Simulation summary

MnPtCo3Ni3 (Amm2) by rMS-RPBEl => magnetic moment 1.39 μB/atom
tetragonal PtNi2Ti (P4/mmm) by DFT-PBEsol => elastic Debye temperature 452.1 K